Calculated properties

- BCo2 in I4/mcm: DFT (r2SCAN) lattice constant a 4.920 Å, lattice constant c 4.260 Å, density 8.289 g/cm³, mean distance to the nearest neighbour 2.116 Å, shortest distance from Co to its first shell of neighbours 2.116 Å, longest distance from Co to its first shell of neighbours 2.701 Å [expt.: a = 5.01, c = 4.21 Å (CuAl2 type (C16)), density = 8.05 g/cm³ (tetragonal)]
- Al2Pt9Sn in P-3m1: PET-OMat-S (machine-learned potential) bulk modulus 202 GPa